First-principles data

r²SCAN+rVV10 gives a freestanding ($\bar{1}$01)-oriented monoclinic ZrO$_{2}$ (P21/c) thin film with a thickness of 8 cation layers (3 HF adsorbed on each surface per 35 Å² cell) (remark: the same calculation in HSE06 missed its lab check; sensitive to the arrangement of H; the k-mesh can miss a band edge) an ionisation potential from the bulk valence band maximum averaged over the two faces of 7.97 eV. one-shot HSE06 on r²SCAN+rVV10 orbitals and geometries predicts that a freestanding (011)-oriented monoclinic HfO$_{2}$ (P21/c) thin film with a thickness of 12 cation layers (uncovered surfaces) (remark: not checked against measurements; the k-mesh can miss a band edge) has an average ionization potential of the two surfaces of 7.10 eV, an electron affinity averaged over both surfaces of 1.60 eV and a calculated VBM–CBM gap (counting any surface states) of 5.50 eV. r²SCAN+rVV10 gives a substrate-free Hf$_{0.5}$Zr$_{0.5}$O$_{2}$ film with a thickness of 6 cation layers, cut parallel to the (001) plane of the polar Pca21 crystal (polar axis c, Hf and Zr in alternate planes, at +1.5% biaxial strain, with 1 × (OH⁻ added on the positive face and H⁺ added on the negative face) per 27 Å² cell) (remark: the same calculation in HSE06 missed its lab check; sensitive to the arrangement of H; the k-mesh can miss a band edge) an ionisation energy from the bulk band edge (polarisation's positive face) of 6.89 eV and a bulk-referenced IP on the negative side of the polarization of 6.54 eV.